Simulation summary

Ca2GaZn6 in P-3m1, (0001)-oriented surface, outermost layer a half-occupied layer of Ga, subsurface Ca | r2SCAN | surface energy: 0.83 J/m2
CuSiSm in P6_3/mmc, (10-12)-oriented surface, outermost layer CuSi, subsurface 2 Sm | r2SCAN | surface energy: 1.29 J/m2
zircon-type O4SiZr, (101)-oriented surface, outermost layer Zr, subsurface 2 O | r2SCAN | surface energy: 1.69 J/m2
ordered MgSe0.75S0.25 in Pmn2_1, (010)-oriented surface, outermost layer Mg2Se2, subsurface Mg2SeS | r²SCAN+rVV10 | surface energy: 0.62 J/m2
NiAs-type BiPt in P6_3/mmc, (11-20)-oriented surface, outermost layer BiPt, subsurface BiPt | r2SCAN | surface energy: 0.68 J/m2
F6SnZn in R-3, (10-14)-oriented surface, outermost layer a half-occupied layer of F, subsurface a half-occupied layer of F and ZnSnF2 | r2SCAN | surface energy: 0.71 J/m2
TeZr2 in C2/m, (001)-oriented surface, outermost layer Zr, subsurface Te | r²SCAN+rVV10 | surface energy: 0.76 J/m2
Mg2O8Sn3 in P6_3mc, (21-30)-oriented surface, outermost layer O, subsurface a half-occupied layer of O and Sn2O2 | r2SCAN | surface energy: 1.66 J/m2